{"compound": "CsCl-type NiAl bicrystal with Cl-for-Al substitution at its Σ5 (210)[001] symmetric tilt boundary", "system": "2.73 solute atoms per nm²", "method": "DFT (r2SCAN)", "d_min(Cl-Ni) [angstrom]": 2.23, "net atomic charge of the Cl solute from Bader analysis [e]": -0.63, "change in grain boundary normal expansion with respect to the clean boundary [angstrom]": 0.12}
{"compound": "hydroxylated α-cristobalite SiO2(101) (4.9 OH/nm², single silanols)", "system": "etch step (*NH)(*O)2SiF + HF(g) → (*NH)(*O)SiF2 + *OH (HF breaking the Si-O back bond; NH in place of one of the site's O neighbours), 1.63 nm² cell", "method": "r2SCAN+rVV10", "remark": "this method missed its lab check on barriers", "barrier height ΔE‡ above the adsorbed pre-reaction complex [eV]": 1.50, "E(TS) − E(separated reactants) [eV]": 0.80, "reverse activation barrier [eV]": 0.48}